PET-OMAD-S+D3(BJ) (machine-learned potential) gives moissanite-6H (SiC) (starting from the P63mc structure) an energy difference ΔE with respect to the P3m1 phase of -1.47 meV atom⁻¹.
DFT-LDA gives SiGe [P63/mmc] (remark: doubtful: it includes the strain energy of another functional's geometry) an energy difference ΔE with respect to the P3m1 phase of 262.9 meV atom⁻¹.